Relaxed structures from a DFT study of Rh on Al's site in GaAlAs2 (P-4m2)

They can include metastable forms and reference structures, such as a clean host or a free molecule. Learned potentials proposed many of the starting structures, and made any amorphous part.

A periodic cell (Al23As48Ga24Rh, charge -1, atomic moments summing to 2.1 μB), relaxed in r2SCAN:
96
Lattice="8.0284 0 -11.3381 4.0142 12.0426 -5.6691 8.0284 4.0142 11.3381" pbc="T T T"
Al 10.045 10.041 -14.17
As 10.037 8.028 -12.759
As 10.048 12.047 -12.758
As 14.056 12.062 -12.771
Ga 8.023 0.025 -11.327
Ga 8.022 3.992 -11.326
Ga 8.03 8.018 -11.332
Ga 12.046 8.02 -11.33
Ga 8.04 12.04 -11.341
Ga 12.075 12.033 -11.345
As 8.055 2.008 -9.904
As 8.035 6.013 -9.912
As 12.04 6.01 -9.917
As 8.031 10.032 -9.914
As 12.047 10.026 -9.91
As 16.056 14.047 -9.93
Al 6.044 2.008 -8.518
Rh 10.038 2.008 -8.499
Al 6.029 6.018 -8.5
Al 10.039 6.004 -8.487
Al 6.022 10.045 -8.499
Al 10.042 10.032 -8.501
Al 14.05 10.029 -8.495
As 6.035 4.011 -7.089
As 10.041 3.994 -7.1
As 6.022 8.032 -7.091
As 10.031 8.029 -7.087
As 14.053 8.022 -7.084
As 6.023 12.048 -7.084
As 10.043 12.044 -7.101
As 14.054 12.045 -7.092
Ga 4.029 4.014 -5.669
Ga 8.06 4.023 -5.674
Ga 12.022 4.026 -5.674
Ga 4.016 8.035 -5.663
Ga 8.029 8.043 -5.662
Ga 12.037 8.032 -5.668
Ga 12.043 12.043 -5.675
Ga 16.061 12.042 -5.671
Ga 8.038 12.067 -5.66
As 8.039 2.006 -4.255
As 12.047 14.047 -4.251
As 4.022 2.005 -4.247
As 4.017 6.022 -4.243
As 8.032 6.034 -4.243
As 12.04 6.034 -4.24
As 4.021 10.042 -4.246
As 8.028 10.048 -4.243
As 12.04 10.039 -4.245
As 16.058 10.038 -4.244
As 16.063 14.048 -4.245
Al 2.014 2.008 -2.831
Al 6.037 2.008 -2.841
Al 10.043 2.009 -2.842
Al 2.01 6.014 -2.827
Al 6.029 6.023 -2.832
Al 10.034 6.028 -2.829
Al 14.047 6.024 -2.834
Al 10.031 10.044 -2.831
Al 14.046 10.037 -2.835
Al 6.024 10.053 -2.819
Al 14.053 14.052 -2.837
As 2.008 4.01 -1.414
As 6.028 4.014 -1.428
As 10.036 4.014 -1.423
As 14.046 4.014 -1.428
As 6.021 8.028 -1.419
As 10.034 8.034 -1.418
As 14.043 8.031 -1.425
As 14.05 12.045 -1.422
As 10.028 12.05 -1.42
Ga 4.023 3.986 0.01
Ga 8.029 4.014 -0.001
Ga 12.043 4.014 -0.003
Ga 8.024 8.021 0.004
Ga 12.04 8.029 0.003
Ga 8.006 12.029 -0.006
Ga 12.035 12.041 -0.004
As 3.995 2.004 1.437
As 8.024 6.017 1.429
As 12.044 6.019 1.421
As 8.029 10.021 1.433
As 12.045 10.037 1.427
As 12.041 14.046 1.424
Al 6.007 2.009 2.82
Al 6.013 6.014 2.838
Al 10.037 6.021 2.832
Al 10.037 10.032 2.839
Al 10.024 14.052 2.826
As 10.038 4.016 4.248
As 10.041 12.045 4.244
As 6.017 4.01 4.25
As 10.041 8.026 4.252
Ga 8.023 4.012 5.666
Ga 8.031 8.027 5.674
As 8.031 6.018 7.093

A periodic cell (Al23As48Ga24Rh, charge +1, atomic moments summing to 0.7 μB), relaxed in r2SCAN:
96
Lattice="8.0284 0 -11.3381 4.0142 12.0426 -5.6691 8.0284 4.0142 11.3381" pbc="T T T"
As 10.03 8.032 -12.767
As 10.033 12.044 -12.767
As 14.101 12.066 -12.847
Ga 12.039 8.031 -11.358
Ga 12.056 12.079 -11.385
Ga 8.041 4.043 -11.339
As 12.06 10.054 -9.956
As 8.103 2.039 -9.856
As 8.014 6.041 -9.927
As 12.042 6.019 -9.927
As 8.025 10.04 -9.926
As 16.063 14.053 -9.915
Al 6.03 2.024 -8.468
Rh 10.056 2.038 -8.477
Al 10.023 6.049 -8.538
Al 10.042 10.042 -8.536
Al 14.048 10.037 -8.517
Al 14.051 14.048 -8.506
As 6.003 4.035 -7.086
As 9.966 4.022 -7.125
As 6.012 8.032 -7.099
As 10.04 8.037 -7.103
As 14.046 8.026 -7.107
As 6.024 12.043 -7.104
As 10.051 12.037 -7.106
As 14.052 12.039 -7.101
Ga 12.032 3.984 -5.702
Ga 8.024 8.018 -5.694
Ga 12.044 8.022 -5.684
Ga 8.033 11.99 -5.701
Ga 12.052 12.033 -5.678
Ga 16.052 12.04 -5.674
Ga 7.982 4.026 -5.65
Ga 4.055 12.048 -5.646
As 4.008 2.01 -4.259
As 8.03 2.009 -4.255
As 4.005 6.025 -4.252
As 12.029 6.003 -4.275
As 4.009 10.033 -4.25
As 8.049 10.01 -4.263
As 12.052 10.023 -4.256
As 16.055 10.031 -4.256
As 12.021 14.043 -4.262
As 16.046 14.048 -4.255
As 8.022 6.031 -4.239
Al 14.047 6.01 -2.851
Al 6.036 10.006 -2.879
Al 6.012 2.005 -2.843
Al 6.001 6.011 -2.832
Al 10.036 6.013 -2.841
Al 10.05 10.019 -2.844
Al 14.058 10.029 -2.836
Al 18.056 10.043 -2.842
Al 10.03 14.029 -2.816
Al 14.036 14.049 -2.843
Al 18.055 14.052 -2.843
As 2.002 4.013 -1.431
As 6.002 3.996 -1.403
As 10.038 4.011 -1.424
As 14.068 4.031 -1.401
As 6.024 8.024 -1.425
As 10.04 8.018 -1.428
As 14.049 8.011 -1.421
As 10.056 12.024 -1.427
As 14.046 12.042 -1.434
Ga 3.974 3.997 0.023
Ga 8.026 4.011 -0.005
Ga 12.046 4.015 0.001
Ga 8.032 8.019 -0.01
Ga 12.041 8.027 -0.003
Ga 12.058 12.041 0.003
Ga 8.068 12.057 -0.006
Ga 16.049 12.059 -0.017
As 3.956 1.923 1.446
As 8.041 6.017 1.414
As 12.07 6.023 1.416
As 8.019 10.034 1.4
As 12.038 10.034 1.414
As 12.043 14.054 1.41
Al 6.026 6.021 2.819
Al 10.051 6.026 2.831
Al 10.031 10.047 2.82
Al 14.038 10.044 2.827
Al 14.047 14.048 2.823
Al 10.054 14.06 2.843
As 6.012 4.011 4.228
As 10.03 4.015 4.234
As 10.024 8.038 4.233
As 10.029 12.047 4.242
Ga 8.024 4.016 5.656
Ga 12.031 4.016 5.663
Ga 8.02 8.03 5.657
Ga 12.019 8.036 5.666
Ga 12.035 12.042 5.66
As 8.022 6.021 7.075
Al 10.029 6.022 8.49

A periodic cell (Al11As24Ga12Rh, charge +2), relaxed in HSE06:
48
Lattice="-4.0142 -8.0284 -5.6691 4.0142 -8.0284 5.6691 -8.0284 4.0142 5.6691" pbc="T T T"
Al -6.002 -6.025 -2.78
Rh -1.993 -6.033 -2.776
As -2.02 -8.036 -1.479
As -2.028 -4.048 -1.463
As -1.986 -12.06 -1.4
As -6.033 -8.054 -1.446
As -6.055 -3.994 -1.407
Ga -4.056 -8.023 -0.011
Ga -8.088 -4.066 -0.009
Ga -4.06 -4.051 0.001
As -3.999 -10.042 1.389
As -0.018 -10.035 1.412
As -8.023 -6.052 1.401
As -4.009 -6.041 1.416
As -0.006 -6.046 1.434
As -4.05 -2.028 1.405
As -0.038 -2.038 1.391
As 0.127 -14.062 1.492
As -8.144 -2.015 1.459
Al -6.015 -10.037 2.796
Al -2.022 -10.029 2.833
Al -10.043 -6.081 2.755
Al -6.023 -6.028 2.818
Al -2.015 -6.037 2.845
Al -2.036 -2.038 2.825
Al -6.049 -2.035 2.865
As -6.021 -12.046 4.204
As -6.013 -8.043 4.215
As -6.01 -4.041 4.24
As -1.997 -4.03 4.237
As -6.014 -0.009 4.226
As -2.014 -8.048 4.263
As 2.017 -8.043 4.277
Ga -8.007 -4.001 5.642
Ga -8.002 -0.059 5.642
Ga -7.983 3.964 5.648
Ga -7.974 -8.001 5.654
Ga -4.045 -7.997 5.651
Ga -0.004 -8.044 5.674
Ga -3.995 -4.02 5.655
Ga 0.005 -4.026 5.66
Ga -4.016 -0.035 5.655
As -3.981 -6.025 7.083
As 0.057 -6.034 7.076
As -4.013 -2.026 7.077
Al -6.005 -5.998 8.435
Al -1.964 -6.04 8.483
Al -6.007 -2.024 8.487

A periodic cell (Al11As24Ga12Rh, charge +1, net moment 1 μB), relaxed in HSE06:
48
Lattice="-4.0142 -8.0284 -5.6691 4.0142 -8.0284 5.6691 -8.0284 4.0142 5.6691" pbc="T T T"
Ga -4 -8.018 -5.65
Al -6.089 -6.002 -2.797
As -2 -7.953 -1.489
As -2.021 -4.088 -1.479
As -2.002 -12.018 -1.405
As -6.031 -8.026 -1.436
As -6.063 -3.979 -1.405
Ga -4.022 -12.029 -0.002
Ga 0.011 -12.02 0.02
Ga -8.02 -8.038 0.009
Ga -4.026 -7.991 -0.024
Ga -8.061 -4.01 0.045
Ga -4.04 -4.034 -0.02
As -4.01 -10.013 1.396
As -0.032 -10.009 1.413
As -8.006 -6.03 1.426
As -4.016 -6.014 1.422
As -0.009 -6.018 1.436
As -3.985 -2.012 1.395
As -0.011 -2.014 1.392
As -0.021 -14.031 1.519
As -8.013 -2.002 1.531
Al -6.012 -10.015 2.831
Al -2.03 -10.008 2.842
Al -10.031 -6.018 2.777
Al -2.017 -6.019 2.848
Al 2.007 -6.011 2.836
Rh -10.041 -1.998 2.789
Al -1.999 -2.008 2.829
Al -6.012 -6.023 2.855
Al -5.953 -2.018 2.864
As -2.007 -4.007 4.241
As -6.001 0.005 4.243
As -6.02 -12.011 4.261
As -6.022 -8.032 4.268
As -2.026 -8.025 4.275
As 2.009 -8.03 4.272
As -5.996 -4.02 4.259
Ga -8.017 -3.977 5.643
Ga -8.018 -0.033 5.634
Ga -4.035 -8.018 5.71
Ga -0.009 -8.018 5.678
Ga -3.995 -4.005 5.683
As -4.007 -6.01 7.109
As -0.026 -6.007 7.088
As -4.014 -2.004 7.105
Al -6.034 -6.011 8.461
Al -2.009 -6.003 8.529

A periodic cell (Al11As24Ga12Rh, net moment 2 μB), relaxed in HSE06:
48
Lattice="-4.0142 -8.0284 -5.6691 4.0142 -8.0284 5.6691 -8.0284 4.0142 5.6691" pbc="T T T"
Al -6.011 -6.022 -2.849
As -2.012 -12.003 -1.437
As -6.021 -8.018 -1.423
As -2.006 -7.922 -1.391
As -2.02 -4.12 -1.393
As -6.02 -4.019 -1.432
Ga -4.022 -8.019 0.019
Ga 0.006 -8.02 0.017
Ga -8.027 -4.001 -0.008
Ga -4.031 -4.019 0.017
As 0.023 -14.043 1.436
As -0.001 -10.054 1.415
As -4.013 -10.042 1.426
As -8.029 -6.008 1.415
As -4.028 -6.017 1.441
As 0.009 -6.017 1.44
As -8.048 -2.007 1.433
As -4.007 -1.999 1.43
As -0.004 -1.988 1.415
Al -6.025 -10.036 2.832
Al -2 -10.038 2.835
Al -6.035 -6.017 2.848
Al -2.008 -6.013 2.836
Al 2.011 -6.021 2.844
Al -10.035 -5.947 2.818
Rh -10.035 -2.004 2.822
Al -6.033 -2.007 2.825
Al -2.002 -1.999 2.843
As -6.019 -12.045 4.237
As 2.012 -8.069 4.238
As -6.024 -8.032 4.242
As -2.001 -8.025 4.233
As -6.029 -4.007 4.248
As -2.009 -4.011 4.247
As -6.026 0.001 4.239
Ga -8.021 -12.031 5.66
Ga -8.031 -8.037 5.658
Ga -4.009 -8.046 5.657
Ga 0.003 -8.035 5.665
Ga -4.021 -4.014 5.671
Ga 0 -4.013 5.668
Ga -8.024 -0.007 5.674
Ga -4.02 0.005 5.665
As -4.013 -6.037 7.079
As -0.001 -6.027 7.083
As -4.02 -2.004 7.09
Al -6.018 -6.095 8.484
Al -2.009 -6.024 8.497

A periodic cell (Al11As24Ga12Rh, charge -1, net moment 3 μB), relaxed in HSE06:
48
Lattice="-4.0142 -8.0284 -5.6691 4.0142 -8.0284 5.6691 -8.0284 4.0142 5.6691" pbc="T T T"
Al -5.993 -6.023 -2.86
Al -2.006 -10.011 -2.818
Rh -2.003 -6.015 -2.819
As -2.011 -12.039 -1.433
As -6.014 -8.018 -1.42
As -2.01 -8.014 -1.426
As -6.011 -4.026 -1.432
As -2.002 -4.025 -1.421
Ga -0.013 -16.033 0.005
Ga -0.01 -12.075 0.011
Ga -8.031 -8.018 -0.005
Ga -3.99 -8.039 0.001
Ga -0.03 -8.045 -0.005
Ga -8.014 -3.987 0.007
Ga -3.991 -3.997 -0.008
Ga -0.024 -3.988 0.001
As 0.036 -14.059 1.434
As 0.006 -10.056 1.42
As -4.023 -10.046 1.436
As -8.032 -6.012 1.421
As -4.017 -6.015 1.414
As 0.005 -6.018 1.406
As -8.053 -2.004 1.432
As -4.013 -1.997 1.438
As 0.011 -1.982 1.429
Al 2.001 -10.06 2.848
Al -6.029 -10.041 2.849
Al -1.997 -10.046 2.834
Al -6.021 -6.02 2.835
Al -2.001 -6.014 2.819
Al 1.999 -6.02 2.831
Al -6.045 -1.999 2.821
Al -1.997 -1.992 2.837
As -6.025 -8.027 4.249
As -2 -8.021 4.226
As 2 -8.033 4.231
As -6.035 -4.009 4.242
As -2.009 -4.009 4.241
As -6.034 0.003 4.247
As -6.024 -12.049 4.254
Ga -4.002 -8.054 5.672
Ga 0.001 -8.031 5.668
Ga -4.024 -4.02 5.666
Ga 0.001 -4.018 5.672
As -4.025 -6.031 7.086
As -0.007 -6.026 7.095
As -4.017 -2.006 7.086
Al -2.018 -6.02 8.505

A periodic cell (Al11As24Ga12Rh, charge -2, net moment 2 μB), relaxed in HSE06:
48
Lattice="-4.0142 -8.0284 -5.6691 4.0142 -8.0284 5.6691 -8.0284 4.0142 5.6691" pbc="T T T"
Al -6.081 -6.027 -2.859
Al -2 -9.966 -2.793
As -1.998 -7.911 -1.492
As -1.993 -4.136 -1.493
As -2.024 -12.025 -1.447
As -6.012 -8.02 -1.41
As -6.011 -4.031 -1.43
Ga -0.04 -16.016 0.025
Ga -0.044 -12.095 0.033
Ga -8.023 -8.01 0.015
Ga -3.944 -8.031 -0.03
Ga -0.06 -8.048 -0.032
Ga -3.946 -4.006 -0.049
Ga -0.059 -3.989 -0.027
Ga -7.983 -3.958 0.052
As -0.1 -14.061 1.449
As -0.007 -10.055 1.415
As -4.028 -10.038 1.433
As -8.017 -6.009 1.448
As -4.013 -6.013 1.41
As 0.006 -6.019 1.392
As -3.947 -2.004 1.419
As 0.04 -1.985 1.419
As -7.938 -2.001 1.493
Rh -10.052 -2.007 2.656
Al -2.003 -10.053 2.835
Al -1.995 -6.013 2.81
Al 1.985 -6.02 2.833
Al -5.945 -1.994 2.826
Al -1.958 -1.982 2.832
Al 1.969 -10.106 2.875
Al -6.021 -10.041 2.872
Al -6.001 -6.031 2.857
As -2.006 -8.018 4.221
As 1.99 -8.045 4.216
As -2.013 -4.006 4.241
As -6.017 -12.039 4.297
As -6.025 -8.035 4.288
As -6.022 -4.007 4.251
As -6.024 0.004 4.264
Ga -3.984 -8.08 5.714
Ga -0.003 -8.03 5.663
Ga -4.023 -4.026 5.684
Ga -0.004 -4.016 5.673
As -4.052 -6.034 7.11
As -0.078 -6.025 7.096
As -4.013 -2.004 7.105
Al -2.056 -6.009 8.536

A periodic cell (Al11As24Ga12Rh, charge -4), relaxed in HSE06:
48
Lattice="-4.0142 -8.0284 -5.6691 4.0142 -8.0284 5.6691 -8.0284 4.0142 5.6691" pbc="T T T"
Al -5.92 -6.05 -2.936
Al -2.015 -9.95 -2.755
As -2.043 -12.05 -1.474
As -1.999 -7.936 -1.454
As -5.953 -4.078 -1.463
As -1.971 -4.137 -1.467
As -5.992 -8.01 -1.407
Ga -0.06 -15.997 0.005
Ga -0.054 -12.183 0.019
Ga -3.921 -8.078 -0.008
Ga -0.085 -8.104 -0.01
Ga -8.038 -7.995 -0.018
Ga -3.907 -3.982 -0.043
Ga -7.951 -3.949 0.009
Ga -0.081 -3.941 0.007
As 0.018 -10.137 1.406
As -8.046 -6.002 1.439
As -4.014 -6.018 1.394
As 0.016 -6.022 1.352
As -8.102 -2.014 1.449
As 0.136 -14.101 1.451
As -4.037 -10.095 1.459
As -4.006 -1.982 1.456
As 0.035 -1.94 1.455
Al -1.971 -10.098 2.817
Al -6.013 -6.041 2.83
Al -1.98 -6.018 2.776
Al 1.973 -6.032 2.809
Rh -10.003 -2.027 2.817
Al -6.085 -1.988 2.774
Al -1.98 -1.965 2.832
Al 1.962 -10.153 2.897
Al -6.037 -10.082 2.873
As 1.971 -8.059 4.171
As -1.98 -8.03 4.168
As -6.062 -4.008 4.225
As -2.022 -4.013 4.227
As -6.064 -0.003 4.249
As -6.023 -12.086 4.279
As -6.031 -8.048 4.254
Ga 0.002 -8.042 5.647
Ga -3.968 -8.12 5.672
Ga -4.054 -4.055 5.659
Ga -0.006 -4.047 5.667
As -4.068 -6.066 7.092
As -0.022 -6.051 7.097
As -4.018 -2.014 7.071
Al -2.045 -6.032 8.496

A periodic cell (Al11As24Ga12Rh, charge -3, net moment 1 μB), relaxed in HSE06:
48
Lattice="-4.0142 -8.0284 -5.6691 4.0142 -8.0284 5.6691 -8.0284 4.0142 5.6691" pbc="T T T"
Al -5.975 -6.033 -2.9
Al -2.002 -9.9 -2.762
As -2.035 -12.002 -1.463
As -5.998 -7.996 -1.39
As -1.994 -7.853 -1.449
As -5.961 -4.051 -1.449
As -1.995 -4.147 -1.409
Ga -0.047 -16 -0.006
Ga -0.05 -12.124 0.017
Ga -4.016 -12.041 0.009
Ga -0.075 -8.057 0.005
Ga -8.04 -7.989 0
Ga -3.928 -8.033 0.003
Ga -7.957 -3.954 0.001
Ga -3.939 -3.962 0.003
Ga -0.071 -3.94 0.028
As 0.023 -14.078 1.419
As 0.014 -10.09 1.415
As -8.035 -5.987 1.442
As -4.02 -5.998 1.426
As 0.012 -6.004 1.4
As -8.038 -2.022 1.44
As -4.029 -10.053 1.458
As -3.994 -1.957 1.472
As 0.038 -1.93 1.456
Al -1.98 -10.065 2.834
Al -1.992 -5.997 2.811
Al 1.98 -6.013 2.841
Rh -10.039 -1.963 2.752
Al -6.054 -1.975 2.804
Al -1.973 -1.952 2.849
Al 1.973 -10.159 2.896
Al -6.034 -10.05 2.869
Al -6.018 -6.017 2.854
As 1.983 -8.064 4.188
As -1.99 -8.011 4.204
As -2.018 -3.993 4.248
As -6.016 -12.057 4.274
As -6.03 -8.031 4.267
As -6.054 -3.99 4.251
As -6.062 0.013 4.268
Ga -3.978 -8.101 5.683
Ga 0.006 -8.021 5.664
Ga -4.046 -4.029 5.678
As -4.059 -6.051 7.097
As -0.036 -6.022 7.104
As -4.024 -1.996 7.092
Al -2.048 -6.019 8.511

A periodic cell (Al11As24Ga12Rh), relaxed in HSE06:
48
Lattice="-4.0142 -8.0284 -5.6691 4.0142 -8.0284 5.6691 -8.0284 4.0142 5.6691" pbc="T T T"
Ga -4.024 -7.988 -5.618
Al -6.2 -6.01 -2.797
As -1.998 -7.857 -1.564
As -2.02 -4.195 -1.563
As -2.004 -12.012 -1.422
As -6.035 -8.035 -1.432
As -6.068 -3.99 -1.407
Ga -3.987 -7.989 -0.063
Ga -3.997 -4.057 -0.072
Ga -8.014 -8.038 0.028
Ga -0.019 -12.066 0.053
Ga -8.028 -3.973 0.095
As -4.019 -10.006 1.391
As -0.045 -10.011 1.39
As -7.988 -6.03 1.447
As -4.018 -6.021 1.41
As -0.007 -6.026 1.417
As -3.901 -2.035 1.358
As 0.021 -2.027 1.367
As -0.165 -14.041 1.573
As -7.872 -2.005 1.603
Rh -10.044 -2.007 2.575
Al 1.964 -10.072 2.803
Al -2.032 -10.021 2.834
Al -10.024 -5.98 2.791
Al -2.014 -6.025 2.832
Al 1.998 -6.02 2.836
Al -1.951 -2.011 2.819
Al -6.004 -10.024 2.861
Al -5.993 -6.041 2.878
Al -5.824 -2.024 2.856
As -2.011 -4.013 4.238
As -6.013 -12.015 4.307
As -6.02 -8.045 4.311
As -2.031 -8.028 4.263
As 2.008 -8.049 4.257
As -5.982 -4.02 4.263
As -5.991 -0.01 4.252
Ga -8.05 -3.977 5.602
Ga -8.055 -0.048 5.592
Ga -0.009 -8.027 5.664
Ga -3.994 -4.02 5.701
Ga -0.01 -3.999 5.663
Ga -4.008 -8.066 5.755
As -4.029 -6.024 7.125
As -0.107 -6.011 7.075
As -4.005 -2.009 7.122
Al -2.047 -6.002 8.56

A periodic cell (Al11As24Ga12Rh, charge -1, net moment 1 μB), relaxed in HSE06:
48
Lattice="-4.0142 -8.0284 -5.6691 4.0142 -8.0284 5.6691 -8.0284 4.0142 5.6691" pbc="T T T"
Ga -4.031 -7.975 -5.592
Al -2.008 -10.016 -2.819
Al -6.171 -6.014 -2.804
As -2.007 -4.134 -1.605
As -2.012 -7.924 -1.547
As -2.017 -12.045 -1.428
As -6.024 -8.036 -1.421
As -6.066 -3.999 -1.396
Ga -3.958 -8.038 -0.056
Ga -0.061 -8.036 -0.068
Ga -3.965 -4.062 -0.095
Ga -8.012 -8.017 0.029
Ga -0.035 -12.08 0.056
Ga -8.027 -3.947 0.118
As -4.03 -10.032 1.422
As -0.028 -10.029 1.407
As -4.013 -6.035 1.394
As -0.001 -6.029 1.383
As -3.906 -2.046 1.361
As 0.031 -2.026 1.38
As -8.009 -6.017 1.462
As -0.149 -14.016 1.557
As -7.882 -1.949 1.574
Rh -10.037 -2.001 2.594
Al -2.021 -10.037 2.837
Al 1.97 -10.045 2.828
Al -2.001 -6.016 2.806
Al 1.989 -6.026 2.829
Al -5.849 -2.017 2.841
Al -1.95 -2.004 2.817
Al -6.015 -10.03 2.879
Al -5.991 -6.039 2.865
As -2.014 -8.016 4.232
As -2.008 -4.012 4.234
As -6.02 -12.02 4.321
As -6.019 -8.036 4.311
As 2.011 -8.028 4.262
As -6.004 -4.018 4.256
As -5.993 -0.007 4.254
Ga -8.074 -0.031 5.582
Ga -3.982 -8.051 5.735
Ga -0.01 -8.034 5.664
Ga -4.005 -4.011 5.686
Ga -0.009 -4.014 5.671
As -4.035 -6.007 7.115
As -0.103 -6.025 7.088
As -4.007 -2.002 7.115
Al -2.055 -6 8.558

A periodic cell (Al11As24Ga12Rh, charge +2), relaxed in DD-RSH-CAM:
48
Lattice="-4.0142 -8.0284 -5.6691 4.0142 -8.0284 5.6691 -8.0284 4.0142 5.6691" pbc="T T T"
Al -5.998 -6.024 -2.782
Rh -1.991 -6.033 -2.767
As -6.03 -8.053 -1.452
As -2.022 -8.038 -1.492
As -2.027 -4.046 -1.476
As -1.982 -12.061 -1.403
As -6.058 -3.993 -1.412
Ga -4.052 -8.023 -0.014
Ga -8.089 -4.063 -0.005
Ga -4.058 -4.05 -0.005
As -3.998 -10.042 1.395
As -0.019 -10.033 1.414
As -8.022 -6.053 1.409
As -4.008 -6.039 1.418
As -0.007 -6.048 1.442
As -4.053 -2.032 1.413
As -0.04 -2.036 1.392
As 0.137 -14.064 1.509
As -8.155 -2.013 1.471
Al -6.015 -10.037 2.795
Al -2.02 -10.028 2.833
Al -10.046 -6.084 2.752
Al -6.02 -6.028 2.818
Al -2.017 -6.038 2.846
Al -2.036 -2.038 2.824
Al -6.056 -2.036 2.863
As -6.019 -12.045 4.198
As -6.015 -8.044 4.209
As -6.009 -4.042 4.235
As -1.999 -4.03 4.231
As -6.016 -0.009 4.219
As -2.014 -8.049 4.261
As 2.016 -8.042 4.273
Ga -8.011 -3.998 5.638
Ga -8.005 -0.062 5.64
Ga -7.972 -8.008 5.661
Ga -4.047 -8.001 5.653
Ga -0.004 -8.047 5.675
Ga -3.995 -4.023 5.657
Ga 0.005 -4.024 5.658
Ga -4.015 -0.033 5.652
Ga -7.981 3.971 5.65
As -3.979 -6.028 7.091
As 0.06 -6.032 7.079
As -4.014 -2.024 7.079
Al -6.007 -5.996 8.433
Al -1.96 -6.039 8.482
Al -6.006 -2.023 8.488

A periodic cell (Al11As24Ga12Rh, charge +1, net moment 1 μB), relaxed in DD-RSH-CAM:
48
Lattice="-4.0142 -8.0284 -5.6691 4.0142 -8.0284 5.6691 -8.0284 4.0142 5.6691" pbc="T T T"
Ga -4 -8.009 -5.649
Al -6.092 -6.001 -2.801
As -2 -7.957 -1.499
As -2.021 -4.084 -1.487
As -1.999 -12.018 -1.411
As -6.029 -8.025 -1.442
As -6.068 -3.979 -1.413
Ga -4.022 -12.027 -0.004
Ga 0.01 -12.027 0.024
Ga -8.02 -8.036 0.007
Ga -4.024 -7.991 -0.026
Ga -8.06 -4.007 0.049
Ga -4.041 -4.034 -0.025
As -4.009 -10.013 1.402
As -0.034 -10.008 1.413
As -8.004 -6.031 1.433
As -4.016 -6.012 1.425
As -0.009 -6.02 1.444
As -3.982 -2.016 1.401
As -0.011 -2.011 1.391
As -0.018 -14.032 1.536
As -8.016 -2.002 1.543
Al -6.013 -10.015 2.831
Al -2.029 -10.007 2.841
Al -10.033 -6.019 2.774
Al 2.008 -6.011 2.836
Rh -10.038 -1.998 2.798
Al -1.996 -2.008 2.829
Al -6.009 -6.024 2.856
Al -2.019 -6.02 2.85
Al -5.952 -2.019 2.862
As -2.009 -4.006 4.235
As -6.003 0.004 4.236
As -6.018 -12.01 4.258
As -6.024 -8.033 4.264
As -2.026 -8.025 4.272
As 2.007 -8.03 4.266
As -5.994 -4.02 4.254
Ga -8.018 -3.974 5.64
Ga -8.019 -0.036 5.634
Ga -4.036 -8.022 5.712
Ga -0.009 -8.02 5.679
Ga -3.994 -4.007 5.685
As -4.007 -6.013 7.117
As -0.029 -6.005 7.09
As -4.014 -2.002 7.108
Al -6.037 -6.009 8.459
Al -2.008 -6.001 8.53

A periodic cell (Al11As24Ga12Rh, net moment 2 μB), relaxed in DD-RSH-CAM:
48
Lattice="-4.0142 -8.0284 -5.6691 4.0142 -8.0284 5.6691 -8.0284 4.0142 5.6691" pbc="T T T"
Al -6.013 -6.024 -2.856
Rh -2.006 -6.017 -2.834
As -2.012 -12.004 -1.444
As -6.019 -8.016 -1.428
As -2.007 -7.935 -1.389
As -2.019 -4.106 -1.39
As -6.023 -4.022 -1.442
Ga -4.024 -8.022 0.022
Ga 0.009 -8.02 0.017
Ga -8.023 -3.999 -0.007
Ga -4.036 -4.016 0.016
As 0.023 -14.044 1.443
As -0.002 -10.054 1.416
As -4.013 -10.045 1.435
As -8.028 -6.009 1.422
As -4.029 -6.015 1.444
As 0.009 -6.019 1.448
As -8.049 -2.005 1.437
As -4.003 -2.001 1.438
As -0.004 -1.984 1.416
Al -6.026 -10.036 2.834
Al -1.998 -10.038 2.835
Al -6.033 -6.016 2.849
Al -2.009 -6.013 2.836
Al 2.014 -6.021 2.843
Al -10.037 -5.95 2.816
Al -6.033 -2.008 2.819
Al -1.998 -1.998 2.844
As -6.016 -12.045 4.234
As 2.009 -8.069 4.23
As -6.026 -8.032 4.237
As -1.998 -8.025 4.227
As -6.026 -4.005 4.242
As -2.012 -4.01 4.241
As -6.027 -0.001 4.231
Ga -8.023 -12.025 5.657
Ga -8.034 -8.043 5.658
Ga -4.007 -8.047 5.655
Ga 0.003 -8.037 5.665
Ga -4.021 -4.016 5.673
Ga 0 -4.011 5.666
Ga -8.02 -0.007 5.676
Ga -4.02 0.007 5.663
As -4.013 -6.04 7.086
As -0.004 -6.025 7.085
As -4.019 -2.002 7.092
Al -6.02 -6.093 8.481
Al -2.008 -6.023 8.497

A periodic cell (Al11As24Ga12Rh, charge -1, net moment 3 μB), relaxed in DD-RSH-CAM:
48
Lattice="-4.0142 -8.0284 -5.6691 4.0142 -8.0284 5.6691 -8.0284 4.0142 5.6691" pbc="T T T"
Al -6.003 -6.024 -2.864
Al -2.006 -10.017 -2.816
Rh -2.002 -6.015 -2.818
As -2.011 -12.043 -1.439
As -6.012 -8.016 -1.424
As -2.012 -8.028 -1.423
As -6.013 -4.028 -1.44
As -2.001 -4.012 -1.417
Ga -0.017 -16.032 0.001
Ga -0.013 -12.076 0.01
Ga -8.032 -8.016 -0.007
Ga -3.992 -8.044 0.006
Ga -0.028 -8.046 -0.004
Ga -8.011 -3.991 0.007
Ga -3.994 -3.992 -0.007
Ga -0.022 -3.987 0.005
As 0.021 -14.061 1.434
As 0.007 -10.055 1.424
As -4.024 -10.05 1.447
As -8.031 -6.015 1.428
As -4.018 -6.013 1.416
As 0.005 -6.019 1.413
As -8.04 -2.002 1.427
As -4.008 -1.998 1.448
As 0.014 -1.98 1.433
Al -1.995 -10.045 2.835
Al -6.019 -6.019 2.835
Al -2.003 -6.013 2.818
Al 2.001 -6.019 2.828
Al -6.04 -1.999 2.819
Al -1.992 -1.99 2.838
Al 2 -10.055 2.85
Al -6.032 -10.042 2.851
As -6.027 -8.025 4.243
As -1.997 -8.02 4.219
As 1.997 -8.029 4.224
As -6.032 -4.008 4.237
As -2.011 -4.009 4.234
As -6.036 0.001 4.242
As -6.022 -12.05 4.25
Ga -3.999 -8.051 5.667
Ga 0.001 -8.033 5.669
Ga -4.023 -4.022 5.668
Ga 0 -4.015 5.67
As -4.026 -6.033 7.094
As -0.013 -6.024 7.096
As -4.016 -2.004 7.088
Al -2.019 -6.021 8.506
